Calculated properties

Q: What does harmonic transition-state theory on optB88-vdW//rev-vdW-DF2 give for the reaction Ir(C2H4)2(acac)* → Ir(CH3C(O)CC(CH3)O)(C2H4)2* + H* on Ir(111) precovered with 5.0 C2H5 per nm² (1.61 nm² cell, acac: acetylacetonate) (remark: the same calculation in rev-vdW-DF2 missed its lab check on clean surfaces' barriers; the barrier may be far too high, as the top wasn't joined to the reactant; no saddle, as the path falls straight to the products; may be too fast, as any rise to the separated fragments isn't counted)?
A: The log₁₀ of the forward rate constant kf (s⁻¹) at 200 °C is -19.0, the log₁₀ of the forward rate constant kf (s⁻¹) at 300 °C is -14.0 and the log₁₀ of the forward rate constant kf (s⁻¹) at 400 °C is -10.5.